{"compound": "Ti2CuIn", "space_group": "P4/mmm, No. 123", "system": "with the lattice vectors of Ti2PdIn", "method": "hybrid DFT (HSE06)", "calculated energy band gap [eV]": 0.00}
{"compound": "Hg4Cd3Se2Te5", "space_group": "R3m", "method": "DFT (PBEsol)", "lowest zone-center optical phonon frequency (negative if imaginary) [1/cm]": 13.53}
{"compound": "NaAlSe2O8", "space_group": "C2/m, No. 12", "method": "rMS-RPBEl", "formation energy from the elements [eV atom⁻¹]": -1.20}
{"compound": "GaAlAsSb", "space_group": "Pmc2_1, No. 26", "system": "biaxially strained by +0.5% in the (100) plane", "method": "DFT (r2SCAN)", "remark": "without LO-TO splitting", "maximum zone-center phonon frequency (no LO-TO splitting) [1/cm]": 348}